Q: What does r2SCAN give for the neutral titanium vacancy in barium titanium tin oxide Ba<sub>3</sub>Ti<sub>2</sub>SnO<sub>9</sub> [Cmm2] (30-atom cell, from the pure elements)?
A: The formation energy is 15.79 eV.